crystal	space group	case	method	formation energy [eV]
La3CuN3	P4/mmm	neutral N-site vacancy (V_N), μ_N at the N-rich limit	r²SCAN	2.99
Ni9Pt2Sb	P4/mmm	neutral Pt-site vacancy (V_Pt), μ_Pt at the Pt-rich limit	r²SCAN	1.91
Ag2MgSiTe4	I-42m	neutral Si-site vacancy (V_Si), μ_Si at the Si-rich limit	r²SCAN	2.60
La2GaTe	R-3m	neutral Te-site vacancy (V_Te), μ_Te at the Te-rich limit	r²SCAN+rVV10	4.47
Nd2AgSe	R-3m	neutral Ag vacancy, Ag-rich	r²SCAN+rVV10	0.76
Y3Ag4Zn4	Immm	neutral Y-site vacancy (V_Y), μ_Y at the Y-rich limit	r²SCAN	2.77
Sm5Bi4Te	I4/m	neutral Te-site vacancy (V_Te), μ_Te at the Te-rich limit	r²SCAN+rVV10	4.62
MnPtBe2	Fm-3m	neutral Mn-site vacancy (V_Mn), μ_Mn at the Mn-rich limit	r²SCAN	0.22
Hf4GaN2	Cmcm	neutral N vacancy, N-rich	r²SCAN	4.11
CaAgZn	C2/m	neutral Ca-site vacancy (V_Ca), μ_Ca at the Ca-rich limit	r²SCAN	2.32
MnV2O5	Cmcm	neutral vanadium-site vacancy (v_V), μ_V at the V-rich limit	r²SCAN+U	5.72
CdZn2Te3	Cc	neutral Cd-site vacancy (V_Cd), μ_Cd at the Cd-rich limit	r²SCAN+rVV10	2.56
Mg2NbN3	P2_1/c	neutral N-site vacancy (V_N), μ_N at the N-rich limit	r²SCAN	3.28
AgZn2GaSe4	I-42m	neutral Ag-site vacancy (V_Ag), μ_Ag at the Ag-rich limit	r²SCAN+rVV10	0.86
K4(CO3)2·3H2O	C2/c	neutral K vacancy, K-rich	r²SCAN	4.46
CuAu-I-type MnPt	-	neutral Mn-site vacancy (V_Mn), μ_Mn at the Mn-rich limit	r²SCAN	2.05